| Formula | Space group | Case | Method | Result |
|---|---|---|---|---|
| magnesium sesquicarbide | Pnnm, no. 58 | O on the C site ($\mathrm{O_{C}}$) (5-fold site), O doping level: 16.7% | hybrid DFT (HSE06) | cell length a 5.535 angstrom; b lattice parameter 6.438 angstrom; c 3.597 angstrom; average nearest-neighbor distance at the doped site 1.992 angstrom; ΔV/V (per-atom volumes) 1.348 % |
| CuHg2BS4 | I-4 | Ag substituting for Hg (site 1 of 2), 1 in 8 | DFT (r2SCAN) | cell length a 5.465 angstrom; c 10.23 angstrom; average nearest-neighbor distance at the 4-coordinate dopant site 2.514 angstrom; ΔV/V (per-atom volumes) -0.618 % |
| lanthanum cuprate | Cmce, no. 64 | Co on the Cu site ($\mathrm{Co_{Cu}}$), 1-in-4 replacement | DFT (r2SCAN) | cell length a 5.348 angstrom; b lattice parameter 13.03 angstrom; c 5.491 angstrom; average nearest-neighbor distance at the 4-coordinate dopant site 1.938 angstrom; ΔV/V (per-atom volumes) 0.363 % |
| Cr1 Fe3 Nb2 | R-3m, no. 166 | - | DFT-PBEsol | cell length a 4.819 angstrom; c 11.25 angstrom |